{"compound": "dried non-crystalline SiO₂ with strained, surface-exposed Si and free OH at an areal density of 1.4 nm⁻²", "system": "Zr atom (bonded to 4 N, and to O of the surface) of intact adsorbed Zr(NEtMe)4, areal coverage of 0.69 per square nanometer", "method": "r2SCAN+rVV10", "remark": "one small patch, and a learned potential made the glass; the surface is metastable, as it has a lower form; at best metastable, as a reacted form is lower", "minimum Zr–N bond length [Å]": 2.02, "longest Zr–N bond length [Å]": 2.41, "Zr–O(surf) bond length [Å]": 2.36, "Δz above the uppermost heavy atom of the adsorbate-free surface [Å]": 1.7}